Calculated properties

HfO2 (space group P42/nmc, tetragonal), (110) in-plane biaxial strain of +1.5%; DFT-r2SCAN; calculated smallest direct gap 5.287 eV; vs experimental value: unstrained HfO2 (phase not stated): smallest direct gap 5.9 eV
GePb3C3Sn (space group Cm, monoclinic); PET-OMat-S (machine-learned potential); elastic Debye temperature 270.7 K
CuV2Te4 (space group C2/m); PBEsol+DMFT; largest lasting moment of a d shell in the paramagnet 2.194 μB; largest instantaneous moment of a d shell 2.698 μB
CoFeSi2 (space group P4/mmm, tetragonal); DFT-HSE06; volume 10 Å³/atom